First-principles data

crystal & space group & case & method & remark & result \\
\hline
CrIr$_2$Pd (11$\bar{2}$0) surface & R$\bar{3}$m, #166 & film 8.0 angstroms in thickness & r²SCAN & - & density of states N(E) averaged over approximately E$_F$ ± 0.2 eV 0.889 states/eV per atom \\
CePtSi & I4$_1$md, #109 & - & HSE06 & - & density of states N(E) averaged over approximately E$_F$ ± 0.2 eV 0.818 states/eV per atom \\
SrMgLaIn & F-43m & - & HSE03 & - & density of states N(E) averaged over approximately E$_F$ ± 0.2 eV 0.560 states/eV per atom; ⟨v$_F$⟩ 3.836 10⁵ m/s \\
PtTa & Pmma, #51 & - & PBEsol & - & density of states N(E) averaged over approximately E$_F$ ± 0.2 eV 0.775 states/eV per atom; ⟨v$_F$⟩ 4.100 10⁵ m/s; Voigt–Reuss–Hill shear modulus 119.6 GPa; E$_{Hill}$ 312.7 GPa; Hill-averaged Poisson ratio 0.307; aggregate compressional wave velocity V$_P$ 4.682 km/s \\
Mg3Y3Cu2Ga & P-62m & (10-10) surface, 12.9 Å film & HISS & - & density of states N(E) averaged over approximately E$_F$ ± 0.2 eV 0.510 states/eV per atom \\
S$_5$Sn$_4$ (001) surface & I4/m, #87 & film 5.5 angstroms in thickness & LDA & - & density of states N(E) averaged over approximately E$_F$ ± 0.2 eV 0.410 states/eV per atom \\
InNiRuZr & F$\bar{4}$3m, #216 & - & HSE06 & - & density of states N(E) averaged over approximately E$_F$ ± 0.2 eV 0.608 states/eV per atom; ⟨v$_F$⟩ 4.473 10⁵ m/s \\
Bi$_2$HgSn & - & slab cut parallel to the (11$\bar{2}$0) plane, ≈9-Å-thick layer, film plane {110} in the underlying cubic frame & HSE06 & doubtful & density of states N(E) averaged over approximately E$_F$ ± 0.2 eV 0.511 states/eV per atom \\
Pt3Zn2 & R-3m & (10-11) surface, 4.8 Å film & r²SCAN & - & density of states N(E) averaged over approximately E$_F$ ± 0.2 eV 0.618 states/eV per atom \\
FePPd & P4/nmm, #129 & - & PBEsol & - & density of states N(E) averaged over approximately E$_F$ ± 0.2 eV 0.979 states/eV per atom; Voigt–Reuss–Hill shear modulus 61.33 GPa; E$_{Hill}$ 167.5 GPa; elastic stiffness c11 290.7 GPa; elastic stiffness c12 131.0 GPa; elastic stiffness c13 173.3 GPa \\
MoIr3 & P63/mmc & - & r²SCAN+SOC & - & density of states N(E) averaged over approximately E$_F$ ± 0.2 eV 0.586 states/eV per atom \\
CuGeZr (001) surface & Pnma, #62 & film 11.0 angstroms in thickness & HSE06 & - & density of states N(E) averaged over approximately E$_F$ ± 0.2 eV 0.432 states/eV per atom \\
Ga$_2$GeMn$_2$ (10$\bar{1}$0) surface & P$\bar{3}$m1, #164 & film 10.6 angstroms in thickness & MVS & - & density of states N(E) averaged over approximately E$_F$ ± 0.2 eV 0.535 states/eV per atom; spin polarization near E$_F$ -37.92 %; largest local spin magnetic moment μ$_{spin}$ 3.712 Bohr magnetons \\
Ir$_3$Ni & I4/mmm, #139 & - & PBEsol & - & density of states N(E) averaged over approximately E$_F$ ± 0.2 eV 1.259 states/eV per atom; ⟨v$_F$⟩ 3.659 10⁵ m/s \\
Pd$_4$Te (010) surface & Fdd2, #43 & film 13.2 angstroms in thickness & r²SCAN & - & density of states N(E) averaged over approximately E$_F$ ± 0.2 eV 0.626 states/eV per atom \\
AsMnS$_4$ & C2/m, #12 & - & LDA & - & density of states N(E) averaged over approximately E$_F$ ± 0.2 eV 0.191 states/eV per atom; spin polarization near E$_F$ -63.74 %; largest local spin magnetic moment μ$_{spin}$ 2.226 Bohr magnetons \\
TaTi (101) surface & P4/mmm, #123 & film 10.3 angstroms in thickness & PBEsol & - & density of states N(E) averaged over approximately E$_F$ ± 0.2 eV 1.568 states/eV per atom \\
SrMgHfPt2 & I-4m2 & - & r²SCAN+SOC & - & density of states N(E) averaged over approximately E$_F$ ± 0.2 eV 0.557 states/eV per atom \\
Cu$_3$Sn & - & slab cut parallel to the (0001) plane, ca. 8 Å thick & AM05 & - & density of states N(E) averaged over approximately E$_F$ ± 0.2 eV 0.289 states/eV per atom \\
Ag$_2$BiPSr$_2$ & P3m1, #156 & - & HSE06 & - & density of states N(E) averaged over approximately E$_F$ ± 0.2 eV 0.009 states/eV per atom \\
CoNi$_3$ (100) surface & Imm2, #44 & film 6.1 angstroms in thickness & r²SCAN & - & density of states N(E) averaged over approximately E$_F$ ± 0.2 eV 0.980 states/eV per atom; spin polarization near E$_F$ -77.49 %; largest local spin magnetic moment μ$_{spin}$ 2.183 Bohr magnetons \\
Hf2ZrN2 & R3m & - & HSE06 & - & density of states N(E) averaged over approximately E$_F$ ± 0.2 eV 0.419 states/eV per atom \\
Fe$_2$TiZr & P4/mmm, #123 & - & PBEsol & - & density of states N(E) averaged over approximately E$_F$ ± 0.2 eV 0.448 states/eV per atom; ⟨v$_F$⟩ 2.826 10⁵ m/s; Voigt–Reuss–Hill shear modulus 73.73 GPa; E$_{Hill}$ 195.6 GPa; elastic stiffness c11 341.8 GPa; elastic stiffness c12 99.59 GPa \\
Sn5Se5S & C2/m & (010) surface, 8.7 Å film & r²SCAN & - & density of states N(E) averaged over approximately E$_F$ ± 0.2 eV 0.337 states/eV per atom \\
Ru2CoCuAl2 & P4/mmm & (110) surface, 8.2 Å film & r²SCAN+rVV10 & - & density of states N(E) averaged over approximately E$_F$ ± 0.2 eV 0.919 states/eV per atom \\
In$_2$Pd$_8$Zn & - & slab cut parallel to the (110) plane, film thickness ~12 Å, plane indexed on the ordered lattice, Cd replacing the outermost In atoms & PBEsol & - & density of states N(E) averaged over approximately E$_F$ ± 0.2 eV 0.512 states/eV per atom \\
α-HgNa & - & - & PBEsol & - & density of states N(E) averaged over approximately E$_F$ ± 0.2 eV 0.367 states/eV per atom \\
In$_2$Pt$_3$Sb (010) surface & Cmcm, #63 & film 3.5 angstroms in thickness & HSE06 & - & density of states N(E) averaged over approximately E$_F$ ± 0.2 eV 0.275 states/eV per atom \\
Ru5RhPt2 & P3m1 & (11-20) surface, 4.1 Å film & PBEsol & - & density of states N(E) averaged over approximately E$_F$ ± 0.2 eV 1.726 states/eV per atom \\
Ba$_2$IrO$_3$ (010) surface & Immm, #71 & film 6.0 angstroms in thickness & SG4 & - & density of states N(E) averaged over approximately E$_F$ ± 0.2 eV 0.694 states/eV per atom \\
IrRh2CoAl4 & R-3m & (11-20) surface, 8.3 Å film & r²SCAN+rVV10 & - & density of states N(E) averaged over approximately E$_F$ ± 0.2 eV 0.523 states/eV per atom \\
Pd4AgSn & C2/m & (100) surface, 16.8 Å film & HSE06 & - & density of states N(E) averaged over approximately E$_F$ ± 0.2 eV 0.324 states/eV per atom \\